Calculated properties

hafnium (space group #194), (0001) intrinsic stacking fault with ...ABABCBCB... stacking
functional: LDA on r²SCAN geometries
remark: not checked against measurements
planar fault energy: 202 mJ/m²

zinc telluride (space group #216), antiphase boundary with (110) as its boundary plane, after sliding sideways from the ideal structure
functional: DFT-r2SCAN
remark: not checked against measurements
planar fault energy: 1190 mJ/m²

boron nitride (space group #186), IDB*-type inversion domain boundary on the (10-10) plane
functional: DFT-r2SCAN
remark: not checked against measurements
planar fault energy: 814 mJ/m²

tungsten disilicide (space group #139), stacking fault on the (110) plane, with a shift of 1/4[1-11], under 2% compressive biaxial strain in the plane
functional: PBEsol on r²SCAN geometries
remark: the same calculation in r2SCAN missed its lab check
planar fault energy: 531 mJ/m²

Ir (space group Fm-3m), intrinsic stacking fault on (111), under 3% tensile strain along the plane's normal, counting the work against that constant stress
functional: PBEsol on r²SCAN geometries
remark: not checked against measurements
planar fault energy: 350 mJ/m²

rhenium (space group #194), coherent (10-11) twin boundary
functional: RPBE on r²SCAN geometries
remark: not checked against measurements
planar fault energy: 357 mJ/m²

intrinsic stacking fault parallel to (111) in randomly alloyed cubic (zinc-blende) Ga0.5Al0.5Sb, without segregation
functional: HSE06 on r²SCAN geometries
remark: the same calculation in r2SCAN missed its lab check
areal fault energy: 33.3 mJ/m²

gallium phosphide (space group #216), (111) intrinsic stacking fault, with 10×10²⁰ free electrons per cm³
functional: LDA on r²SCAN geometries
remark: not checked against measurements
planar fault energy: 29.6 mJ/m²

tungsten (space group #229), coherent (112) twin boundary, under 3% compressive strain along the plane's normal, counting the work against that constant stress
functional: PBEsol on r²SCAN geometries
remark: not checked against measurements
planar fault energy: 893 mJ/m²

CdSe (space group P63mc), I3 (T2) stacking fault on (0001)
functional: DFT-r2SCAN
remark: not checked against measurements
planar fault energy: 1.2 mJ/m²
unrelaxed fault energy: 1.3 mJ/m²

gallium nitride (space group #216), extrinsic (extra-plane) stacking fault on (111)
functional: HSE06 on r²SCAN geometries
remark: not checked against measurements
planar fault energy: -71.7 mJ/m²

silicon carbide (space group #186), (0001) stacking fault (4,1), 4H polytype, Zhdanov numbers counted towards the Si face
functional: HSE06 on r²SCAN geometries
remark: not checked against measurements
planar fault energy: 17.6 mJ/m²